Computed values

NaSbS2 (sodium metathioantimonite) (R-3m) was studied in r2SCAN+rVV10, averaged at 300 K, where its mean hole effective mass m_h* equals 1.00 m_e.
Within r2SCAN+D4, averaged at 300 K, YOBr (yttrium oxide bromide) (C2/m) is found to have a mean hole effective mass m_h* of 1.72 m_e.
CsTlO2 (R-3m) was studied in r2SCAN, averaged at 300 K, where its mean hole effective mass m_h* equals 2.10 m_e.